D022-TiGa3 (space group I4/mmm) / PET-OMAD-S (machine-learned potential) / formation energy per atom: -0.43 eV/atom
TiHfC (space group R3m) / DFT (PBEsol) / electronic density of states near the Fermi level (within about 0.2 eV): 0.573 states/eV per atom / average electron speed at the Fermi level: 3.268 10⁵ m/s / Hill-averaged shear modulus GH: 81.98 GPa / VRH Young's modulus: 206.4 GPa / elastic stiffness constant C11: 311.9 GPa / elastic stiffness constant C12: 75.82 GPa